Calculated properties

RhNi₂AgAl₄ (P4/mmm)
functional: PET-OMat-S (machine-learned potential)
K_0: 146 GPa